Calculated properties

## trigonal Na<sub>2</sub>LiGa<sub>3</sub>S<sub>3</sub>Se<sub>3</sub> (P31m)
MACE-MPA-0 (machine-learned potential) results
E<sub>form</sub>: -0.77 eV per atom

## cubic ZnCd<sub>3</sub>O<sub>4</sub> (Pm-3m)
SevenNet-l3i5 (machine-learned potential) results
E<sub>form</sub>: -1.02 eV per atom